DFT results

tetragonal (P42/nmc) HfO2 with Mg on 3.12% of the cation sites, compensating vacancies on 1.56% of the O sites and uncompensated vacancies on 3.12% of the O sites, stress-free, one quasi-random Hf31MgO61 cell
functional: r²SCAN+rVV10
remark: the tetragonal cell is distorted, and is tetragonal only on average; the cell is held, and may deform if free; the atoms moved further after the cell was relaxed, which leaves some stress
average transverse effective charge Z*T of Mg: 2.32 e
average transverse effective charge Z*T of Hf: 5.09 e
average transverse effective charge Z*T of O: -2.63 e